Calculated properties

HSE06 (partly with r2SCAN force constants) + T-matrix and Boltzmann transport gives Gd on C's site in 3C-SiC in F-43m (charge +3, Gd relaxed off the site, no free-carrier scattering, 1e20 defects/cm³) (remark: the same calculation in r2SCAN missed its lab check on dopants that give free carriers; from a small supercell, whose images affect the defect strongly) a mean rate of pure mass-difference scattering of phonons by defects at 2 THz of 2.6 ns⁻¹, a mean rate of pure mass-difference scattering of phonons by defects at 3 THz of 27 ns⁻¹, a mean rate of pure mass-difference scattering of phonons by defects at 4 THz of 340 ns⁻¹, a mean rate of pure mass-difference scattering of phonons by defects at 6 THz of 180 ns⁻¹, a mean rate of pure mass-difference scattering of phonons by defects at 8 THz of 72 ns⁻¹ and a mean rate of pure mass-difference scattering of phonons by defects at 12 THz of 76 ns⁻¹.